Computed values

Within PET-OMAD-S (machine-learned potential), Pt3Rh5 (space group P4/mmm, No. 123) is found to have a Voigt–Reuss–Hill shear modulus of 139.9 GPa, a Hill Young's modulus EH of 361.7 GPa, a C11 of 496.8 GPa, a C12 of 161.4 GPa, a C13 of 216.4 GPa and a C33 of 429.3 GPa.

As-site Si (Si_{As}) in wurtzite indium arsenide (6.25% Si) was studied in r2SCAN+D3(BJ) (remark: doubtful), where its total magnetization of the cell equals 0.250 μ_B and its largest atomic spin magnetic moment equals 0.029 μ_B.

Within HSE06, plutonium oxyfluoride (PuOF) (space group P4/nmm, No. 129) is found to have a largest atomic spin magnetic moment of 4.959 μ_B.

Pb2Bi2Se5 (space group P-3m1) was studied in r2SCAN+rVV10, where its lattice parameter a equals 4.227 Å and its c-axis length equals 16.88 Å. Experimentally, it has a = 4.22, c = 16.42 Å (Pb2Bi2Se5 type).

CoRuTiGe (space group F-43m, No. 216) was studied in WC (remark: doubtful: it includes the strain energy of another functional's geometry), where its formation enthalpy equals -0.55 eV per atom.

ZnBa3N2O (space group P4/mmm, No. 123) was studied in WC, where its calculated minimum vertical band gap equals 0.424 eV.

Within r2SCAN+D3(BJ), Cl substituting for S in Li2BaSiSSe3 (space group Cm) (1 in 8) is found to have a total magnetization of the cell of 1 μ_B and a largest atomic spin magnetic moment of 0.311 μ_B.

F-site H (H_{F}) in strontium monofluorophosphate (SrPO3F) (space group P2_1/c, No. 14) (1 in 4) was studied in optB88-vdW (remark: doubtful: it includes the strain energy of another functional's geometry), where its substitution energy equals 3.48 eV.

Bi-site Sn (Sn_{Bi}) in a sheet of GeBiSbTe4 (1 in 4) was studied in LDA (remark: doubtful: the k-mesh, or the interpolation on it, may be too coarse), where its WF equals 5.14 eV.

The (0001) surface of AuAl (space group P63/mcm) (7.1 Å film) was studied in HSEsol (remark: doubtful: it includes the strain energy of another functional's geometry), where its surface energy equals 1.17 J/m2.

Al2GaSc3N6 (space group Cm, No. 8) was studied in MACE-MPA-0 (machine-learned potential), where its mean atomic volume equals 12.7 Å3/atom.

Within r2SCAN, a (110)-oriented surface of ZnNiY2 (space group Fm-3m, No. 225) (7.3 Å film) is found to have a surface energy of 1.17 J/m2.

Ni substituting for Pd in NbPdSi (space group Pnma) (1 in 8) was studied in HSE06, where its substitution energy equals 0.23 eV.

NiLaSrO4 (space group I4mm, No. 107) was studied in PBEsol, where its magnetization M equals 0.03 Bohr magnetons per atom.

Mo substituting for V in BaV2P2 (space group I4/mmm) (1 in 10) was studied in HSE06, where its substitution energy equals 0.46 eV.

Pb substituting for Na in CsNa2H3 (space group Immm) (1 in 18) was studied in AM05, where its total magnetization of the cell equals 0.998 μ_B and its largest atomic spin magnetic moment equals 0.389 μ_B.

Within PBEsol, Rh-site Y (Y_{Rh}) in B2 rhodium aluminide (1 in 16) is found to have an electronic DOS in a window of about ±0.4 eV centered on the Fermi energy of 0.358 states/eV per atom.

Within HSE06, TaScCa2O6 (space group Fm-3m, No. 225) is found to have a mean atomic volume of 12.9 Å3/atom.

Within optPBE-vdW, a (110)-oriented surface of NbHf4C2N3 (space group I4mm, No. 107) (9.0 Å film) is found to have a calculated electronic band gap of 0.00 eV.

CrCuCoS4 (space group P222, No. 16) was studied in r2SCAN+rVV10 (remark: doubtful), where its electronic DOS in a window of about ±0.4 eV centered on the Fermi energy equals 0.344 states/eV per atom, its spin polarization P close to the Fermi level equals -93.14 %, its Voigt–Reuss–Hill shear modulus equals 16.00 GPa, its Hill Young's modulus EH equals 40.56 GPa, its largest normal-mode wavenumber at the simulation cell's Brillouin-zone center equals 475.1 1/cm and its largest atomic spin magnetic moment equals 1.938 μ_B.

Within r2SCAN, a (010)-oriented surface of InIr (space group C2/m, No. 12) (8.9 Å film) is found to have a surface energy of 1.31 J/m2.

Sn2Ir2Ba (space group Fddd, No. 70) was studied in PBEsol, where its frequency of the lowest Γ-point optical mode (negative values denote imaginary frequencies) equals 20.00 1/cm.

Within HSE06, a neutral missing Ge atom (v_{Ge}) (3-fold site) in a sheet of Ge2O3 (30-atom cell) is found to have a calculated maximum gap around the Fermi energy of 4.912 eV and a calculated E_LUMO − E_HOMO of 4.912 eV.

InZnScLa (space group P4_2/mmc, No. 131) was studied in HSE06, where its electronic DOS in a window of about ±0.4 eV centered on the Fermi energy equals 0.675 states/eV per atom and its largest normal-mode wavenumber at the simulation cell's Brillouin-zone center equals 182.9 1/cm.

Sb-site As (As_{Sb}) (site 2 of 4) in ordered In0.6Al0.4P0.2Sb0.8 (space group R3m, No. 160) (1 in 16) was studied in HSE06, where its substitution energy equals -0.37 eV.

A sheet of HgPtCl6 (space group C2/m) (2 layers) was studied in LDA, where its ionisation energy equals 6.72 eV.

Ti-site Nb (Nb_{Ti}) in Al4ZnNi2Ti (space group I4/mmm, No. 139) (1 in 4) was studied in PBEsol (remark: doubtful: it relaxed to a cell whose proportions differ from the given one's by over 8%), where its electronic DOS in a window of about ±0.4 eV centered on the Fermi energy equals 0.389 states/eV per atom.

The (001) surface of BaTeSe2 (space group C2/c) (3.6 Å film) was studied in r2SCAN, where its surface energy equals 0.26 J/m2.

Within LDA, Li9Si2Ge (space group Immm, No. 71) is found to have a formation enthalpy of -0.31 eV per atom.

The (100) surface of Sc4Ru3Fe (space group I4/mmm) (8.9 Å film) was studied in PBEsol, where its magnetization M equals 0.33 Bohr magnetons per atom.

A (10-10)-oriented surface of Zn6S5Se (space group P31m, No. 157) (5.7 Å film) was studied in LDA (remark: doubtful: it includes the strain energy of another functional's geometry), where its surface energy equals 0.60 J/m2.

Within r2SCAN, Co-site In (In_{Co}) in full-Heusler Co2MnGe (1 in 16) (remark: doubtful: the average over energy may be far from the value at the Fermi level itself, and can even change the other way) is found to have a spin polarization P close to the Fermi level of 51.08 %.